First-principles data

- ZnSnSbAs in I2$_{1}$2$_{1}$2$_{1}$, 1:1 superlattice: PET-MAD-S 1.6 (machine-learned potential) Debye temperature from elastic constants 240.9 K
- WSiGe in Cmmm, 1 + 1 superlattice: DFT-PBE Debye temperature from elastic constants 515.3 K
- HfTiCN in P3m1, 1:1 superlattice: MACE-MPA-0 (machine-learned potential) Debye temperature from elastic constants 555.1 K
- Bi$_{2}$FeRuO$_{6}$ in R3, 1:1 superlattice: SevenNet-0 (machine-learned potential) Debye temperature from elastic constants 253.9 K
- Cu$_{2}$ScGaO$_{4}$ in P$\bar{3}$m1, 1:1 superlattice: SevenNet-l3i5 (machine-learned potential) Debye temperature from elastic constants 438.1 K
- CuAu-ordered Ga$_{2}$AsP, 1:1 superlattice: DFT-r2SCAN Debye temperature from elastic constants 391.6 K
- YScAlInN$_{4}$ in Cm, 1:1 superlattice: MACE-MPA-0 (machine-learned potential) Debye temperature from elastic constants 536.7 K
- CuAu-ordered InGaSb$_{2}$ in P$\bar{4}$m2, 1:1 superlattice: AM05 (remark: doubtful) Debye temperature from elastic constants 213.5 K